Calculated properties

compound, space group, theory, remark, result
monoclinic C7H4N4O3Zn, No. 14, r²SCAN+rVV10 shifted to the HSE06 gap, -, "E_onset (direct absorption, α = 1/μm) 4.64 eV; computed E_onset − E_g 0.07 eV; E_onset (direct absorption, α = 10/μm) 4.76 eV; absorption coefficient at 589 nm from direct transitions 0.00 per μm; ideal solar conversion efficiency of a 0.5 micron thick PV cell without phonon-assisted absorption 0.0 %"
trigonal BaSnGe, No. 156, DFT-r2SCAN, -, band-gap shift per unit pressure -54.2 meV/GPa; computed V(dE_g/dV) 2.23 eV; computed a_V (lowest direct gap) 0.23 eV; bulk modulus under hydrostatic loading 41.1 GPa
tetragonal Y4AgAl3, No. 123, DFT-r2SCAN, -, electric field gradient V_zz at Ag -1.58 ×10²¹ V/m²; (V_xx − V_yy)/V_zz at the Ag site 0.00
monoclinic PbTeF6, No. 14, DFT-r2SCAN, -, elastic tensor component C46 5.7 GPa
CaLaCrTaO6, Pc, r²SCAN+U, -, elastic tensor component C46 -8.2 GPa
hexagonal Zr3NiAl3Ge2, No. 189, DFT-r2SCAN, "metallic, and in good metals electrons carry most of the heat", bulk-to-shear modulus ratio 1.89; longitudinal acoustic velocity 6.08 km/s; transverse elastic wave velocity v_t 3.39 km/s; mean acoustic wave velocity 3.77 km/s; Debye temperature 438 K; κ_min 1.1 W m⁻¹ K⁻¹
orthorhombic Y7AuS5, No. 63, DFT-r2SCAN, -, per-atom electron population of the occupied Y(4d) states 2.1; per-atom electron population of the occupied Au(5d) states 9.5; barycentre of the filled part of the Au 5d band referenced to the Fermi energy -4.98 eV; per-atom electron population of the occupied S(3p) states 4.6; barycentre of the filled part of the S 3p band referenced to the Fermi energy -5.46 eV
tetragonal FeRh2Pt9, No. 123, DFT-r2SCAN, -, net spin moment 0.0 μB/atom
tetragonal Ga2GeTe, No. 122, r²SCAN+rVV10, -, band-gap shift per unit pressure 120 meV/GPa; computed V(dE_g/dV) -6.67 eV; computed a_V (lowest direct gap) -6.67 eV; bulk modulus under hydrostatic loading 55.6 GPa
rhombohedral MnPt3O8, No. 166, r²SCAN+rVV10, -, band-gap shift per unit pressure -21.8 meV/GPa; computed V(dE_g/dV) 1.20 eV; computed a_V (lowest direct gap) -0.16 eV; slope of ln(magnetic moment) vs. ln(volume) 0.09; bulk modulus under hydrostatic loading 55.1 GPa
hexagonal Nd(BF4)3, No. 176, DFT-r2SCAN, -, E_form -3.4 eV atom⁻¹
MnAmSbO6, P-31c, r²SCAN+U, -, E_form -2.3 eV atom⁻¹
orthorhombic Mg3TiPt4, No. 51, DFT-r2SCAN, -, shortest Mg–Pt bond length 2.70 Å; shortest Ti–Pt bond length 2.73 Å
monoclinic PbZrBr6, No. 12, DFT-HSE06, -, computed band gap 3.3 eV
C13H16O4, P-1, r²SCAN+rVV10, -, Bader partial charge averaged over C sites 0.26 e; Bader partial charge averaged over H sites 0.09 e; Bader partial charge averaged over O sites -1.19 e
monoclinic BaLa4Te5, No. 12, DFT-HSE06, -, computed band gap 0.0 eV